formula & case & functional & remark & common logarithm of the net per-site reaction rate in s⁻¹ at 150 °C, competition from other reactions ignored & common logarithm of the net per-site reaction rate in s⁻¹ at 250 °C, competition from other reactions ignored & common logarithm of the net per-site reaction rate in s⁻¹ at 350 °C, competition from other reactions ignored \\
\hline
bare TiN(100) & reaction Ru(dmbd)(CO)3 → Ru(dmbd)(CO)2* + CO* (Ru(dmbd)(CO)3 = tricarbonyl(2,3-dimethylbutadiene)ruthenium) at a full inhibitor layer of butylphosphonic acid (bound by BuPO3H2 → PC4H10O3* + ½ H2; 5.6 per nm²), less one molecule per cell,, 1.78 nm² cell, gas at 10 Pa & transition-state theory on r2SCAN+rVV10 & not checked against measurements; from a constrained structure, not a true saddle; its electronic state is in doubt; the final products' energy is unknown; with estimated vibrations & -49.8 & -40.8 & -34.7 \\
bare Mo(110) surface & reaction Mo(MeCp)(CO)2(NO) → O* + C8H7MoNO2* (Mo(MeCp)(CO)2(NO) = dicarbonyl(methylcyclopentadienyl)(nitrosyl)molybdenum) at a full inhibitor layer of acetic acid (bound by AcOH → C2H3O* + O* + ½ H2; 3.9 per nm²), less one molecule per cell,, at a gas pressure of 10 Pa, in a 1.54 nm² simulation cell & transition-state theory on optB88-vdW//r2SCAN+rVV10 & not checked against measurements; an unconfirmed saddle; with estimated vibrations & 4.2 & 4.2 & 4.1 \\